Calculated properties

[MACE-MPA-0 (machine-learned potential)] MnFe₅Ni₄ (space group P4/mmm): bulk modulus = 150 GPa
[GGA-PBEsol] ordered Cd₀.₈Zn₀.₂S (space group I-4): bulk modulus = 64 GPa
[MACE-MPA-0 (machine-learned potential)] V₂Pt₃Zn (space group P4/mmm): bulk modulus = 209 GPa
[GGA-PBEsol] PtZnIn (space group F-43m): bulk modulus = 114 GPa
[r²SCAN] Pd3PtCd2 (space group P4/mmm): bulk modulus = 154 GPa
[GGA-PBEsol] CrPt₃ (space group P6₃/mmc): bulk modulus = 263 GPa
[GGA-PBEsol] WCo₃Al₂ (space group P4/mmm): bulk modulus = 230 GPa
[r²SCAN] silver tetracyanoborate (AgBC₄N₄) (space group P-43m): bulk modulus = 37 GPa